Computed values

1. PuNa2Se3 (space group C2/m): r²SCAN+rVV10 ΔE_f -1.5 eV/atom
2. AuCl5 (space group Cmcm): r²SCAN+rVV10 ΔE_f -0.3 eV/atom
3. C29H35NO6 (space group P1): r²SCAN+rVV10 ΔE_f -0.2 eV/atom
4. Ba2SmUO6 (space group I4/m): r²SCAN+U ΔE_f -3.6 eV/atom